DFT results

* Zr3GeO8 (I-42m), neutral missing Zr atom (VZr) (4-fold site), calculated in a cell of 24 atoms: AM05 calculated largest spacing between adjacent energy levels near the Fermi level 3.796 eV, calculated HOMO-LUMO energy gap ΔEHL 0.000 eV